Simulation summary

tetragonal YTi2Pt9 (P4/mmm, tetragonal) by DFT (r2SCAN) → unscreened Drude ħω_p 2.94 eV, lowest unscreened intraband plasma energy over electric-field directions 2.70 eV, energy of the lowest plasmon mode 21.47 eV, total solar absorptance of an opaque surface 40 %, daylight transmission at 10 nm thickness 9 %, energy width ΔE of the hyperbolic window 0.00 eV
tetragonal Nb4BBi2 (I4/m, tetragonal) by DFT (r2SCAN) → unscreened Drude ħω_p 2.74 eV, lowest unscreened intraband plasma energy over electric-field directions 2.53 eV, energy of the lowest plasmon mode 19.24 eV, total solar absorptance of an opaque surface 45 %, daylight transmission at 10 nm thickness 19 %, energy width ΔE of the hyperbolic window 0.00 eV
Ca3Pt (Pnma) by DFT (r2SCAN) → unscreened Drude ħω_p 2.68 eV, lowest unscreened intraband plasma energy over electric-field directions 2.25 eV, energy of the lowest plasmon mode 9.72 eV, −ε_1/ε_2 at 633 nm 0.79, total solar absorptance of an opaque surface 39 %, daylight transmission at 10 nm thickness 48 %
Cu4GaP10 (R3m) by DFT (r2SCAN) → unscreened Drude ħω_p 2.31 eV, lowest unscreened intraband plasma energy over electric-field directions 2.08 eV, total solar absorptance of an opaque surface 63 %, daylight transmission at 10 nm thickness 35 %, energy width ΔE of the hyperbolic window 0.00 eV, average imaginary part of the interband relative permittivity (800–2500 nm) 4.4
tetragonal MgTi2Ni3 (P4/mmm, tetragonal) by DFT (r2SCAN) → unscreened Drude ħω_p 4.06 eV, lowest unscreened intraband plasma energy over electric-field directions 3.98 eV, energy of the lowest plasmon mode 14.79 eV, total solar absorptance of an opaque surface 45 %, daylight transmission at 10 nm thickness 31 %, energy width ΔE of the hyperbolic window 0.00 eV
orthorhombic V4Cr3Ni (Pmmm, orthorhombic) by DFT (r2SCAN) → unscreened Drude ħω_p 4.42 eV, lowest unscreened intraband plasma energy over electric-field directions 4.02 eV, energy of the lowest plasmon mode 10.53 eV, total solar absorptance of an opaque surface 42 %, daylight transmission at 10 nm thickness 16 %, energy width ΔE of the hyperbolic window 0.00 eV
tetragonal Ni8Sb (I4/mmm, tetragonal) by DFT (r2SCAN) → unscreened Drude ħω_p 4.67 eV, lowest unscreened intraband plasma energy over electric-field directions 4.60 eV, energy of the lowest plasmon mode 16.09 eV, −ε_1/ε_2 at 633 nm 0.58, total solar absorptance of an opaque surface 31 %, daylight transmission at 10 nm thickness 24 %
tetragonal BaNiAuP (P4/nmm, tetragonal) by DFT (r2SCAN) → unscreened Drude ħω_p 4.49 eV, lowest unscreened intraband plasma energy over electric-field directions 1.57 eV, energy of the lowest plasmon mode 10.97 eV, −ε_1/ε_2 at 633 nm 0.17, total solar absorptance of an opaque surface 46 %, daylight transmission at 10 nm thickness 44 %
orthorhombic Au4Ga3Sn (Pmm2, orthorhombic) by DFT (r2SCAN) → unscreened Drude ħω_p 6.59 eV, lowest unscreened intraband plasma energy over electric-field directions 5.24 eV, energy of the lowest plasmon mode 12.32 eV, −ε_1/ε_2 at 633 nm 1.0, total solar absorptance of an opaque surface 21 %, daylight transmission at 10 nm thickness 16 %
tetragonal Y3Pd12Ag (P4/mmm, tetragonal) by DFT (r2SCAN) → unscreened Drude ħω_p 3.80 eV, lowest unscreened intraband plasma energy over electric-field directions 2.90 eV, energy of the lowest plasmon mode 8.38 eV, total solar absorptance of an opaque surface 47 %, daylight transmission at 10 nm thickness 24 %, energy width ΔE of the hyperbolic window 0.00 eV
hexagonal Sc2InC (P63/mmc, hexagonal) by DFT (r2SCAN) → unscreened Drude ħω_p 4.08 eV, lowest unscreened intraband plasma energy over electric-field directions 0.66 eV, energy of the lowest plasmon mode 12.45 eV, total solar absorptance of an opaque surface 48 %, daylight transmission at 10 nm thickness 38 %, energy width ΔE of the hyperbolic window 0.33 eV
orthorhombic La3Sn4 (Cmcm, orthorhombic) by DFT (r2SCAN) → unscreened Drude ħω_p 2.29 eV, lowest unscreened intraband plasma energy over electric-field directions 1.78 eV, energy of the lowest plasmon mode 12.70 eV, total solar absorptance of an opaque surface 47 %, daylight transmission at 10 nm thickness 24 %, energy width ΔE of the hyperbolic window 0.00 eV